Within LDA, anticotunnite magnesium silicide is found to have a density of states within about 0.4 eV of the Fermi level of 0.213 states/eV per atom.

Within r2SCAN, Y2Pd2Ga3 (C2/m) is found to have a density of states within about 0.4 eV of the Fermi level of 0.544 states/eV per atom.

A neutral Sn vacancy in NbNiSn (P63/mmc) (36-atom cell) was studied in HSE06, where its density of states within about 0.4 eV of the Fermi level equals 0.490 states/eV per atom.

Within r2SCAN+SOC, Br at the S position in NiAs-type titanium monosulfide (1 in 18) is found to have a density of states within about 0.4 eV of the Fermi level of 0.630 states/eV per atom.

HfIrAl5 (P4/mmm) was studied in optB88-vdW, where its density of states within about 0.4 eV of the Fermi level equals 0.333 states/eV per atom.

N substituting for C in Fe3C (R-3c) (1 in 8) was studied in r2SCAN, where its density of states within about 0.4 eV of the Fermi level equals 0.592 states/eV per atom, its spin polarisation near the Fermi level equals -55.76 %, its net spin moment of the cell equals 53.61 μB and its largest spin moment on one atom equals 2.345 μB.

trigonal TaNbCN (P3m1) was studied in rev-vdW-DF2, where its density of states within about 0.4 eV of the Fermi level equals 0.377 states/eV per atom.

Within HISS, Li at the Al position in purple plague (AuAl<sub>2</sub>) (Fm-3m) (1 in 32) (remark: doubtful) is found to have a density of states within about 0.4 eV of the Fermi level of 0.300 states/eV per atom.

Within SCAN+rVV10, a neutral La-on-Ga antisite (site 1 of 4) in La2Au3Ga5 (P-4m2) (30-atom cell) is found to have a density of states within about 0.4 eV of the Fermi level of 0.424 states/eV per atom.

Within r2SCAN, Pb at the Sn position in trigonal Pd<sub>2</sub>AuSnSb (P3m1) (1 in 6) is found to have a density of states within about 0.4 eV of the Fermi level of 0.368 states/eV per atom.

Pd at the Ir position in rhombohedral La<sub>2</sub>Ir<sub>3</sub>Ga (R-3m) (1 in 12) was studied in BEEF-vdW, where its density of states within about 0.4 eV of the Fermi level equals 0.551 states/eV per atom.

Sr at the Ca position in orthorhombic CaAuIn<sub>2</sub> (Cmcm) (1 in 8) was studied in HSE06, where its density of states within about 0.4 eV of the Fermi level equals 0.270 states/eV per atom.

tetragonal TaV<sub>5</sub>Rh<sub>2</sub> (P-4m2) was studied in r2SCAN+SOC, where its density of states within about 0.4 eV of the Fermi level equals 0.888 states/eV per atom.

Within TM, a neutral Al monovacancy (next to 6 Al, 4 Pt and 4 Ru) in tetragonal RuRhPt<sub>2</sub>Al<sub>4</sub> (P4mm) (32-atom cell) is found to have a density of states within about 0.4 eV of the Fermi level of 0.355 states/eV per atom.

Within HSEsol, orthorhombic La<sub>2</sub>Pd<sub>3</sub>AuP<sub>4</sub> (C222) is found to have a density of states within about 0.4 eV of the Fermi level of 0.260 states/eV per atom.

Bi at the Ge position in tetragonal Pd<sub>2</sub>Ge (I4/mmm) (1 in 8) was studied in PBEsol, where its density of states within about 0.4 eV of the Fermi level equals 0.358 states/eV per atom.

Ni7Cu5 (Pmm2) was studied in PBEsol, where its density of states within about 0.4 eV of the Fermi level equals 1.216 states/eV per atom, its spin polarisation near the Fermi level equals -37.69 % and its largest spin moment on one atom equals 0.468 μB.

Within r2SCAN, monoclinic Ca<sub>2</sub>Pd<sub>6</sub>Ga (C2/m) is found to have a density of states within about 0.4 eV of the Fermi level of 0.364 states/eV per atom.

Within HSE06, a neutral P vacancy (site 2 of 4) in Ta3NbP4 (Pmm2) (32-atom cell) is found to have a density of states within about 0.4 eV of the Fermi level of 0.216 states/eV per atom.

A neutral Ag monovacancy (site 2 of 5) in monoclinic Ag<sub>5</sub>Al<sub>7</sub> (Pm) (24-atom cell) was studied in r2SCAN, where its density of states within about 0.4 eV of the Fermi level equals 0.314 states/eV per atom.

Ru6NiCu2Al5 (P4mm) was studied in LDA, where its density of states within about 0.4 eV of the Fermi level equals 0.891 states/eV per atom.

Sn at the Si position (6-fold site) in triclinic SrAu<sub>3</sub>Si<sub>2</sub> (P-1) (1 in 8) was studied in BLYP, where its density of states within about 0.4 eV of the Fermi level equals 0.363 states/eV per atom.

Within HSE06, a neutral Ag monovacancy (next to 8 Ag and 4 In) in orthorhombic Ag<sub>12</sub>In<sub>3</sub>Sn (Fmmm) (32-atom cell) is found to have a density of states within about 0.4 eV of the Fermi level of 0.292 states/eV per atom.

monoclinic CrRh<sub>2</sub>Pt<sub>3</sub> (Cm) was studied in MS-PBEl, where its density of states within about 0.4 eV of the Fermi level equals 1.179 states/eV per atom, its spin polarisation near the Fermi level equals 24.26 % and its largest spin moment on one atom equals 2.429 μB.

Within r2SCAN+rVV10+SOC, Ge at the In position in monoclinic Pt<sub>3</sub>In (C2/m) (1 in 8) is found to have a density of states within about 0.4 eV of the Fermi level of 0.549 states/eV per atom.

Pd4In3Al (P4/mmm) was studied in HSE06 (remark: doubtful), where its density of states within about 0.4 eV of the Fermi level equals 0.237 states/eV per atom.

Ga4NP2Sb (P3m1) was studied in LDA, where its density of states within about 0.4 eV of the Fermi level equals 0.124 states/eV per atom.

monoclinic silicon carbide (SiC) (C2) was studied in r2SCAN+D3(BJ), where its density of states within about 0.4 eV of the Fermi level equals 0.194 states/eV per atom.

Within PBEsol, cubic Ti<sub>7</sub>VMo<sub>4</sub>Co<sub>4</sub> (Fd-3m) (far pair) is found to have a density of states within about 0.4 eV of the Fermi level of 0.839 states/eV per atom.

Within r2SCAN+SOC, Lu at the Y position in tetragonal yttrium tetraboride (YB<sub>4</sub>) (P4/mbm) (1 in 8) is found to have a density of states within about 0.4 eV of the Fermi level of 0.110 states/eV per atom.

Within PBEsol, a neutral Ag monovacancy in rhombohedral Pt<sub>4</sub>Ag (R-3m) (35-atom cell) is found to have a density of states within about 0.4 eV of the Fermi level of 1.260 states/eV per atom.

A neutral O monovacancy in cubic K<sub>2</sub>NbRuO<sub>6</sub> (Fm-3m) (30-atom cell) was studied in r2SCAN, where its density of states within about 0.4 eV of the Fermi level equals 0.462 states/eV per atom.